Calculated properties

amorphous GaZnO_x (Ga/Zn = 1/1), O atom (bonded to 2 Ga and 2 Zn; 3.24 Å from the defect) at an O vacancy holding two H (charge +2; as one H on metal and a hydroxyl; the missing O was bonded to 2 Ga and 1 Zn; nearest metals Ga at 1.8 Å, Zn at 2.2 Å, Ga at 2.9 Å, Zn at 3.1 Å and Ga at 3.2 Å) by LAK on r2SCAN geometries (remark: such values missed their lab check; a learned potential made the glass; the sign means little, as η is near 1) -> ¹⁷O QCC (C_Q) 3.72 MHz
amorphous In-Ga-Zn oxide (In:Ga:Zn = 1:2:1), O atom (bonded to 2 In, 1 Ga and 1 Zn; to 2 In and 1 Ga without the defect; 3.53 Å from the defect) at interstitial H (charge -1; as a hydroxyl; nearest metals In at 2.7 Å, In at 2.9 Å, Ga at 3.1 Å, Ga at 3.2 Å and In at 3.2 Å) by LAK on r2SCAN geometries (remark: such values missed their lab check; a learned potential made the glass; metals trap two of the electrons, and in HSE06 such forms are almost never as stable as charge +1; includes a lasting rearrangement of the glass) -> ¹⁷O QCC (C_Q) -3.59 MHz
amorphous GaZnO_x (Ga/Zn = 1/2), O atom (bonded to 2 Ga and 1 Zn at 1.83 to 1.91 Å), defect-free quenched configuration #5 by HSE06 on r2SCAN geometries (remark: such values missed their lab check; a learned potential made the glass) -> ¹⁷O QCC (C_Q) 6.02 MHz
amorphous In-Zn oxide (In:Zn = 1:2), O atom (bonded to 1 In and 3 Zn; 3.11 Å from the defect) at an O vacancy holding one H (charge +1; as H on metal; the missing O was bonded to 3 Zn; nearest metals Zn at 1.7 Å, Zn at 1.8 Å, Zn at 2.7 Å, Zn at 2.9 Å and Zn at 3.2 Å) by LAK on r2SCAN geometries (remark: such values missed their lab check; a learned potential made the glass) -> ¹⁷O QCC (C_Q) 1.16 MHz
amorphous GaZnO_x (Ga/Zn = 2/1), O atom (bonded to 1 Ga and 2 Zn; 2.77 Å from the defect) at an O vacancy (charge +2; the missing O was bonded to 3 Ga; nearest metals Ga at 2.3 Å, Ga at 2.4 Å, Ga at 2.7 Å, Zn at 2.9 Å and Ga at 3.1 Å) by LAK on r2SCAN geometries (remark: such values missed their lab check; a learned potential made the glass; includes a lasting rearrangement of the glass) -> ¹⁷O QCC (C_Q) 4.22 MHz
a-In–Ga–Zn–O with cation ratio In:Ga:Zn = 4:2:3, O atom (bonded to 1 In, 2 Ga and 1 Zn; 2.79 Å from the defect) at an O vacancy holding one H (charge -1; as H on metal; the missing O was bonded to 1 In, 1 Ga and 2 Zn; nearest metals Zn at 1.6 Å, Ga at 1.7 Å, Zn at 2.0 Å, In at 2.6 Å and Zn at 3.2 Å) by HSE06 on r2SCAN geometries (remark: such values missed their lab check; a learned potential made the glass; it may ionize in a larger cell; metals trap two of the electrons, and in HSE06 such forms are almost never as stable as charge +1) -> ¹⁷O QCC (C_Q) -1.95 MHz
In2O3 (amorphous), O atom (bonded to 4 In; 1.73 Å from the defect) at an O vacancy (charge +2; the missing O was bonded to 4 In; nearest metals In at 2.1 Å, In at 2.3 Å, In at 2.6 Å, In at 2.7 Å and In at 3.3 Å) by HSE06 on r2SCAN geometries (remark: such values missed their lab check; a learned potential made the glass) -> ¹⁷O QCC (C_Q) 3.45 MHz
amorphous GaZnO_x (Ga/Zn = 5/1), O atom (bonded to 3 Ga; 2.47 Å from the defect) at an O vacancy with one H 2.1 Å away (charge -1; as H on metal; the missing O was bonded to 3 Ga; the metals nearest to the vacant site are Ga at 1.5 Å, Ga at 1.7 Å, Ga at 2.5 Å, Ga at 3.5 Å and Zn at 3.5 Å) by HSE06 on r2SCAN geometries (remark: such values missed their lab check; a learned potential made the glass; metals trap two of the electrons; the sign means little, as η is near 1) -> ¹⁷O QCC (C_Q) 3.56 MHz